Calculated properties

At the transition-state theory with Eckart tunneling on CCSD(T)//ωB97X-D3(BJ) level, SnCl$_{2}$ + SiH$_{2}$Cl$_{2}$ → SnHCl + SiHCl$_{3}$ (gas-phase ligand exchange) (remark: not checked against measurements; its basis overbinds saddles with such heavy atoms, so the barrier is probably too low) shows a log10(k$_{∞}$/cm³ molecule⁻¹ s⁻¹) at 100 °C of -24.3, a log10(k$_{∞}$/cm³ molecule⁻¹ s⁻¹) at 200 °C of -22.3, a log10(k$_{∞}$/cm³ molecule⁻¹ s⁻¹) at 300 °C of -21.0 and a log10(k$_{∞}$/cm³ molecule⁻¹ s⁻¹) at 400 °C of -20.1.
At the transition-state theory with Eckart tunneling on r2SCAN-D4//ωB97X-D3(BJ) level, SiHCl$_{2}$CH$_{3}$ + Al(CH$_{3}$)$_{3}$ → SiCl$_{2}$(CH$_{3}$)$_{2}$ + AlH(CH$_{3}$)$_{2}$ (gas-phase ligand exchange) (remark: not checked against measurements) shows a log10(k$_{∞}$/cm³ molecule⁻¹ s⁻¹) at 100 °C of -26.4, a log10(k$_{∞}$/cm³ molecule⁻¹ s⁻¹) at 200 °C of -24.2, a log10(k$_{∞}$/cm³ molecule⁻¹ s⁻¹) at 300 °C of -22.7 and a log10(k$_{∞}$/cm³ molecule⁻¹ s⁻¹) at 400 °C of -21.6.
According to transition-state theory with Eckart tunneling on PBE0-D3(BJ)//ωB97X-D3(BJ), TaI$_{5}$ + GeH$_{4}$ → TaHI$_{4}$ + GeH$_{3}$I (gas-phase ligand exchange) (remark: not checked against measurements) has a log10(k$_{∞}$/cm³ molecule⁻¹ s⁻¹) at 100 °C of -22.8, a log10(k$_{∞}$/cm³ molecule⁻¹ s⁻¹) at 200 °C of -20.8, a log10(k$_{∞}$/cm³ molecule⁻¹ s⁻¹) at 300 °C of -19.5 and a log10(k$_{∞}$/cm³ molecule⁻¹ s⁻¹) at 400 °C of -18.5.
According to transition-state theory with Eckart tunneling on ωB97M-V//ωB97X-D3(BJ), the gas-phase reaction WCl$_{5}$I + HI → WCl$_{4}$I$_{2}$ + HCl (remark: this method missed its lab check on rates) has a log10(k$_{∞}$/cm³ molecule⁻¹ s⁻¹) at 100 °C of -29.5, a log10(k$_{∞}$/cm³ molecule⁻¹ s⁻¹) at 200 °C of -26.1, a log10(k$_{∞}$/cm³ molecule⁻¹ s⁻¹) at 300 °C of -23.8 and a log10(k$_{∞}$/cm³ molecule⁻¹ s⁻¹) at 400 °C of -22.2.
According to transition-state theory with Eckart tunneling on r2SCAN-D4//ωB97X-D3(BJ), the gas-phase abstraction Cu(Me-amd) + NH$_{2}$ → Cu(CH$_{3}$NC(CH$_{3}$)NCH$_{2}$) + NH$_{3}$ (Me-amd: N,N'-dimethylacetamidinate) (remark: not checked against measurements; in ωB97M-V at 300 °C it's limited by collisions, so only an upper bound; overstated, as the saddle lies below the reactants; the pair may be trapped as a complex) has a log10(k$_{∞}$/cm³ molecule⁻¹ s⁻¹) at 100 °C of -9.2, a log10(k$_{∞}$/cm³ molecule⁻¹ s⁻¹) at 200 °C of -9.2, a log10(k$_{∞}$/cm³ molecule⁻¹ s⁻¹) at 300 °C of -9.1 and a log10(k$_{∞}$/cm³ molecule⁻¹ s⁻¹) at 400 °C of -9.1.
At the transition-state theory with Eckart tunneling on ωB97M-V//ωB97X-D3(BJ) level, the gas-phase reaction WOF$_{4}$ + H$_{2}$O$_{2}$ → WO(OOH)F$_{3}$ + HF (remark: this method missed its lab check on rates) shows a log10(k$_{∞}$/cm³ molecule⁻¹ s⁻¹) at 100 °C of -18.2, a log10(k$_{∞}$/cm³ molecule⁻¹ s⁻¹) at 200 °C of -17.3, a log10(k$_{∞}$/cm³ molecule⁻¹ s⁻¹) at 300 °C of -16.7 and a log10(k$_{∞}$/cm³ molecule⁻¹ s⁻¹) at 400 °C of -16.2.
At the transition-state theory with Eckart tunneling on ωB97M-V//ωB97X-D3(BJ) level, the gas-phase silylation MoHCp(CO)3 + Si2H6 → Mo(SiH3)Cp(CO)3 + SiH4 (remark: not checked against measurements) shows a log10(k$_{∞}$/cm³ molecule⁻¹ s⁻¹) at 100 °C of -53.9, a log10(k$_{∞}$/cm³ molecule⁻¹ s⁻¹) at 200 °C of -45.7, a log10(k$_{∞}$/cm³ molecule⁻¹ s⁻¹) at 300 °C of -40.3 and a log10(k$_{∞}$/cm³ molecule⁻¹ s⁻¹) at 400 °C of -36.4.
At the transition-state theory with Eckart tunneling on ωB97M-V//ωB97X-D3(BJ) level, the gas-phase reaction of Si(CH$_{3}$)$_{3}$(N(CH$_{3}$)$_{2}$) with CH$_{3}$CH$_{2}$OH giving Si(CH$_{3}$)$_{3}$(OCH$_{2}$CH$_{3}$) and HN(CH$_{3}$)$_{2}$ (remark: this method missed its lab check on rates) shows a log10(k$_{∞}$/cm³ molecule⁻¹ s⁻¹) at 100 °C of -26.5, a log10(k$_{∞}$/cm³ molecule⁻¹ s⁻¹) at 200 °C of -24.3, a log10(k$_{∞}$/cm³ molecule⁻¹ s⁻¹) at 300 °C of -22.8 and a log10(k$_{∞}$/cm³ molecule⁻¹ s⁻¹) at 400 °C of -21.7.
According to transition-state theory with Eckart tunneling on PBE0-D3(BJ)//ωB97X-D3(BJ), the gas-phase reaction Mo(OH)$_{3}$F$_{3}$ + H$_{2}$O → Mo(OH)$_{4}$F$_{2}$ + HF (remark: the same calculation in ωB97M-V missed its lab check on rates) has a log10(k$_{∞}$/cm³ molecule⁻¹ s⁻¹) at 100 °C of -20.6, a log10(k$_{∞}$/cm³ molecule⁻¹ s⁻¹) at 200 °C of -19.2, a log10(k$_{∞}$/cm³ molecule⁻¹ s⁻¹) at 300 °C of -18.3 and a log10(k$_{∞}$/cm³ molecule⁻¹ s⁻¹) at 400 °C of -17.7.
According to transition-state theory with Eckart tunneling on PBE0-D3(BJ)//ωB97X-D3(BJ), the gas-phase insertion Ti(CH3)2Cp2 + SiCl2 → Ti(SiCl2CH3)(CH3)Cp2 (remark: the same calculation in ωB97M-V missed its lab check on rates; overstated, as the saddle lies below the reactants; may be far slower at low pressure) has a log10(k$_{∞}$/cm³ molecule⁻¹ s⁻¹) at 100 °C of -13.0, a log10(k$_{∞}$/cm³ molecule⁻¹ s⁻¹) at 200 °C of -13.5, a log10(k$_{∞}$/cm³ molecule⁻¹ s⁻¹) at 300 °C of -13.8 and a log10(k$_{∞}$/cm³ molecule⁻¹ s⁻¹) at 400 °C of -14.0.
At the transition-state theory with Eckart tunneling on ωB97M-V//ωB97X-D3(BJ) level, the gas-phase reaction Ti(CH$_{3}$)(NH$_{2}$)Cl$_{2}$ + NH$_{3}$ → Ti(CH$_{3}$)(NH$_{2}$)$_{2}$Cl + HCl (remark: this method missed its lab check on rates) shows a log10(k$_{∞}$/cm³ molecule⁻¹ s⁻¹) at 100 °C of -22.6, a log10(k$_{∞}$/cm³ molecule⁻¹ s⁻¹) at 200 °C of -20.7, a log10(k$_{∞}$/cm³ molecule⁻¹ s⁻¹) at 300 °C of -19.4 and a log10(k$_{∞}$/cm³ molecule⁻¹ s⁻¹) at 400 °C of -18.4.
At the transition-state theory with Eckart tunneling on CCSD(T)//ωB97X-D3(BJ) (ωB97X-V for some structures) level, WH(O)Cl$_{3}$ + SiH$_{4}$ → WH$_{2}$(O)Cl$_{2}$ + SiH$_{3}$Cl (gas-phase ligand exchange) (remark: not checked against measurements; part of the path wasn't followed, so the barrier may be higher; its basis overbinds saddles with such heavy atoms, so the barrier is probably too low) shows a log10(k$_{∞}$/cm³ molecule⁻¹ s⁻¹) at 100 °C of -23.5, a log10(k$_{∞}$/cm³ molecule⁻¹ s⁻¹) at 200 °C of -21.4, a log10(k$_{∞}$/cm³ molecule⁻¹ s⁻¹) at 300 °C of -20.1 and a log10(k$_{∞}$/cm³ molecule⁻¹ s⁻¹) at 400 °C of -19.1.
At the transition-state theory with Eckart tunneling on ωB97M-V//ωB97X-D3(BJ) level, the gas-phase protolysis WH2Cp2 + PH3 → WH2(PH2)Cp + CpH (remark: this method missed its lab check on rates) shows a log10(k$_{∞}$/cm³ molecule⁻¹ s⁻¹) at 100 °C of -40.8, a log10(k$_{∞}$/cm³ molecule⁻¹ s⁻¹) at 200 °C of -35.0, a log10(k$_{∞}$/cm³ molecule⁻¹ s⁻¹) at 300 °C of -31.2 and a log10(k$_{∞}$/cm³ molecule⁻¹ s⁻¹) at 400 °C of -28.5.
At the transition-state theory with Eckart tunneling on ωB97M-V//ωB97X-D3(BJ) level, the gas-phase protolysis MoO2F2 + CH3CH(CH3)OH → MoO2(CH3CH(CH3)O)F + HF (remark: this method missed its lab check on rates) shows a log10(k$_{∞}$/cm³ molecule⁻¹ s⁻¹) at 100 °C of -15.8, a log10(k$_{∞}$/cm³ molecule⁻¹ s⁻¹) at 200 °C of -15.8, a log10(k$_{∞}$/cm³ molecule⁻¹ s⁻¹) at 300 °C of -15.7 and a log10(k$_{∞}$/cm³ molecule⁻¹ s⁻¹) at 400 °C of -15.6.
At the transition-state theory with Eckart tunneling on PW6B95-D3(BJ)//ωB97X-D3(BJ) level, the gas-phase reaction SiBr$_{3}$F + HF → SiBr$_{2}$F$_{2}$ + HBr (remark: the same calculation in ωB97M-V missed its lab check on rates) shows a log10(k$_{∞}$/cm³ molecule⁻¹ s⁻¹) at 100 °C of -28.4, a log10(k$_{∞}$/cm³ molecule⁻¹ s⁻¹) at 200 °C of -25.2, a log10(k$_{∞}$/cm³ molecule⁻¹ s⁻¹) at 300 °C of -23.1 and a log10(k$_{∞}$/cm³ molecule⁻¹ s⁻¹) at 400 °C of -21.6.
According to transition-state theory with Eckart tunneling on PBE0-D3(BJ)//ωB97X-D3(BJ) (ωB97X-V for some structures), the gas-phase silylation Ni(tmeda)Cl2 + SiHCl3 → Ni(SiCl3)(tmeda)Cl + HCl (tmeda: tetramethylethylenediamine) (remark: not checked against measurements) has a log10(k$_{∞}$/cm³ molecule⁻¹ s⁻¹) at 100 °C of -30.5, a log10(k$_{∞}$/cm³ molecule⁻¹ s⁻¹) at 200 °C of -27.3, a log10(k$_{∞}$/cm³ molecule⁻¹ s⁻¹) at 300 °C of -25.3 and a log10(k$_{∞}$/cm³ molecule⁻¹ s⁻¹) at 400 °C of -23.8.